Computed values

## orthorhombic Co3NiB2 (space group No. 42)
SevenNet-0 (machine-learned potential) results
formation enthalpy: -0.28 eV per atom

## WO2Cl2 (space group Pmc21)
rev-vdW-DF2 results
formation enthalpy: -1.74 eV per atom
measured: WO2Cl2 (phase not stated): formation enthalpy = -186.5 kcal/mol, or -1.617 eV/atom (298 K)

## tetragonal In3As2Sb (space group No. 119)
DFT (LDA) results
remark: doubtful: it includes the strain energy of another functional's geometry
formation enthalpy: -0.15 eV per atom

## orthorhombic Sr3Ca3Au2ZnHg (space group No. 38)
PET-OMAD-S (machine-learned potential) results
formation enthalpy: -0.47 eV per atom

## rhombohedral CdSnO3 (space group No. 155)
AM05 results
formation enthalpy: -1.34 eV per atom

## 1T-HfSe2 (space group No. 164)
DFT (LDA) results
formation enthalpy: -1.33 eV per atom

## tetragonal GeSn2N4 (space group No. 122)
DFT (LDA) results
formation enthalpy: -0.13 eV per atom

## Ti2GaAl (space group Pmmm)
PET-OMAD-S (machine-learned potential) results
formation enthalpy: -0.47 eV per atom

## monoclinic HfNbSe4 (space group No. 10)
MACE-MPA-0 (machine-learned potential) results
remark: doubtful: it includes the strain energy of another functional's geometry
formation enthalpy: -1.04 eV per atom

## monoclinic In2GaSe3 (space group No. 8)
DFT (LDA) results
remark: doubtful: it includes the strain energy of another functional's geometry
formation enthalpy: -0.50 eV per atom

## PdTe2 (space group P-3m1)
WC results
remark: doubtful: it includes the strain energy of another functional's geometry
formation enthalpy: -0.29 eV per atom
measured: formation enthalpy = -75.75 kJ/mol (298.15 K, solution calorimetry)

## trigonal Zn3CdCl6Br2 (space group No. 156)
PBE+D3(BJ) results
formation enthalpy: -1.14 eV per atom

## monoclinic Al2In6Sb7As (space group No. 8)
PET-OMAD-S (machine-learned potential) results
formation enthalpy: -0.10 eV per atom

## rhombohedral PbSnSeTe (space group No. 160)
DFT (r2SCAN) results
remark: doubtful: it includes the strain energy of another functional's geometry
formation enthalpy: -0.46 eV per atom

## monoclinic LiPSe2 (space group No. 9)
DFT (r2SCAN) results
formation enthalpy: -0.60 eV per atom

## HfTaN2 (space group P-6m2)
PET-OMAD-S (machine-learned potential) results
formation enthalpy: -1.60 eV per atom

## orthorhombic Pb3CdSn2Te3Se3 (space group No. 38)
PET-OMat-S (machine-learned potential) results
formation enthalpy: -0.40 eV per atom

## orthorhombic Al3P2As (space group No. 44)
DFT (LDA) results
formation enthalpy: -0.56 eV per atom

## brucite MgH2O2 (space group P-3m1), sheet, 1 layer
r²SCAN+D3(BJ) results
formation enthalpy: -1.87 eV per atom

## triclinic Si6Ge5C (space group No. 1)
DFT (PBE) results
remark: doubtful: it includes the strain energy of another functional's geometry
formation enthalpy: 0.15 eV per atom

## α-Bi2Se3, 2D slab, 1 layer
DFT (LDA) results
formation enthalpy: -0.36 eV per atom

## Hf3SnSi2Ge2O16 (space group Pmm2)
DFT (PBEsol) results
formation enthalpy: -2.62 eV per atom

## Ta2Te (space group P4/nmm), sheet, 1 layer
DFT (LDA) results
remark: doubtful: it includes the strain energy of another functional's geometry
formation enthalpy: -0.17 eV per atom

## Nb2O5 (space group Pmmn)
DFT (PBE) results
remark: doubtful: it includes the strain energy of another functional's geometry
formation enthalpy: -2.70 eV per atom
measured: Nb2O5 (phase not stated): formation enthalpy = -462.96 kcal/mol (298 K)